DFT results

formula  system  method  length of the newly formed Cl-Zr bond in the product [Å]
β-ZrF4(100) with one added ZrF4 unit  ligand transfer F* + SiCl4 → Cl* + SiFCl3, which hands Cl to the added Zr atom (originally bonded to 6 F), lateral cell area of 1.54 nm²  r2SCAN+rVV10  2.35